According to r²SCAN, Rb4PI in R-3m has a mean atomic volume of 50.4 Å3/atom.

At the r²SCAN level, Cu2CaSiSe4 in I-42m shows a mean atomic volume of 23.1 Å3/atom.

At the rMS-RPBEl level, NiCoB2 in Amm2 shows a mean atomic volume of 7.8 Å3/atom.

At the HSE level, Cd5ZnNi4Pd2 in I4/mmm (4.5 GPa) shows a mean atomic volume of 14.6 Å3/atom.

According to PET-OMat-S+D3(BJ) (machine-learned potential), Al3CuP2Se2 in P-4m2 (+1% isotropic strain within the (001) plane) has a mean atomic volume of 20.9 Å3/atom.

At the GGA-PBEsol level, CrHf5 in Cmmm shows a mean atomic volume of 19.7 Å3/atom.

According to r2SCAN+D3(BJ), NS2 in Im-3 has a mean atomic volume of 20.7 Å3/atom.

At the GGA-PBEsol level, TiNbTa4C3 in P3m1 shows a mean atomic volume of 13.5 Å3/atom.